Calculated properties

- Gd2O3 (110) covered by Ba2Nb5O9 (001): r2SCAN+rVV10 (remark: this method failed a lab check: work of separation) work of interfacial separation 1.45 J/m²
- Ga0.375In0.625As–Al0.125Ga0.875As0.5625Sb0.4375 heterointerface (substrate: InP(001)): HSE06 + spin-orbit coupling CBO (second layer − the first layer) 0.575 eV, VBO (first layer − the second layer) -0.268 eV, computed band gap Eg of the first layer 0.536 eV, computed band gap Eg of the second layer 0.843 eV
- Pt (111)/monolayer TiS3: r2SCAN+rVV10 with HSE06 band edges (remark: this method failed a lab check: a barrier's change between two contacts, against spectra) Schottky barrier height for electrons 0.211 eV, Schottky barrier height for holes 0.904 eV
- LiTl (100) covered by PtCoO2 (0001), coincidence cell 4: r2SCAN+rVV10 work of interfacial separation 4.03 J/m², closest atomic contact across the interface 1.85 angstrom, Φ(film) − Φ(substrate) 5.13 eV
- CaO (100) covered by Tc (0001): r2SCAN+rVV10 closest atomic contact across the interface 2.39 angstrom, interface dipole 2.74 eV
- SnF4 (001) covered by NdCd (100): r2SCAN+rVV10 with HSE06 band edges (remark: this method failed a lab check: a barrier's change between two metals on one substrate; 4f levels left out) Schottky barrier height for electrons 0.0193 eV, Schottky barrier height for holes 5.52 eV
- HfSi2 on InAlP2(001): r2SCAN with HSE06 band edges (remark: this method failed a lab check: a barrier's change between two contacts on one III–V crystal; this method failed a lab check: a barrier's change between two nitrides or other such compounds on Si or Ge) Schottky barrier height for electrons 1.15 eV, Schottky barrier height for holes 1.08 eV
- hexagonal Si3N4 (10-10) covered by Au (111): r2SCAN+rVV10 with HSE06 band edges (remark: this method failed a lab check: a barrier's change between two metals on one substrate) Schottky barrier height for electrons 4.39 eV, Schottky barrier height for holes 1.40 eV; vs expt.: Au on Si3N4 (amorphous): Schottky barrier for holes = 1.5 eV (film)